{"compound": "Tl2LaPuSe4", "space_group": "P2/m, monoclinic", "method": "r²SCAN+rVV10", "distance to the next valence band of its spin [eV]": 0.04}
{"compound": "Rb3CeBi2S6", "space_group": "C2/m, monoclinic", "method": "r²SCAN+rVV10", "distance to the next valence band of its spin [eV]": 1.64, "distance to the valence top of the other spin [eV]": 1.66}
{"compound": "Eu2BrClF2", "space_group": "P4mm", "method": "DFT (r2SCAN)", "distance to the next valence band of its spin [eV]": 0.00}
{"compound": "NaNb2WO8", "space_group": "P-1, triclinic", "method": "r²SCAN+U", "distance to the next valence band of its spin [eV]": 1.60}
{"compound": "KCm(NH2)4", "space_group": "C2/c, monoclinic", "method": "DFT (r2SCAN)", "distance to the next valence band of its spin [eV]": 0.06}
{"compound": "Rb2PuI2Br4", "space_group": "C2/m, monoclinic", "method": "r²SCAN+rVV10", "distance to the next valence band of its spin [eV]": 0.16}
{"compound": "Cs2AgYbCl6", "space_group": "Fm-3m, cubic", "method": "r²SCAN+rVV10", "distance to the next valence band of its spin [eV]": 0.00}
{"compound": "Ra2AcOsO6", "space_group": "Fm-3m", "method": "DFT (r2SCAN)", "distance to the next valence band of its spin [eV]": 0.28}
{"compound": "DyFeTeO6", "space_group": "P-31c, trigonal", "method": "r²SCAN+U", "distance to the next valence band of its spin [eV]": 0.00}
{"compound": "EuV2PoO8", "space_group": "I-4m2, tetragonal", "method": "DFT (r2SCAN)", "distance to the next valence band of its spin [eV]": 0.00}
{"compound": "Rb2ZnMnF6", "space_group": "Fm-3m, cubic", "method": "r²SCAN+U", "distance to the next valence band of its spin [eV]": 0.31}
{"compound": "Cs3Ti2Cl9", "space_group": "P6_3/mmc, hexagonal", "method": "r²SCAN+U+rVV10", "distance to the next valence band of its spin [eV]": 0.00}
{"compound": "Tl4La3CeS8", "space_group": "R-3m, rhombohedral", "method": "r²SCAN+rVV10", "distance to the next valence band of its spin [eV]": 1.03, "distance to the valence top of the other spin [eV]": 1.02}
{"compound": "FeZrTaO6", "space_group": "P4_2nm, tetragonal", "method": "r²SCAN+U", "distance to the next valence band of its spin [eV]": 0.18}
{"compound": "In6ReO12", "space_group": "R-3, rhombohedral", "method": "DFT (r2SCAN)", "distance to the next valence band of its spin [eV]": 2.15}
{"compound": "Na3Tl3MnCl8", "space_group": "R-3m, rhombohedral", "method": "r²SCAN+U+rVV10", "distance to the next valence band of its spin [eV]": 0.00}